With HSE06, we obtain for the vacancy–magnesium complex (VN–MgSi) in β-Si3N4 (N sublattice position coordinated by 3 Si atoms, mean separation 1.73 Å, total spin magnetization 0 μB (charge state -1), 1 μB (charge state -2)) (remark: such values missed their lab check) a PL FWHM (0 K, hole capture, initial charge -2) of 0.54 eV.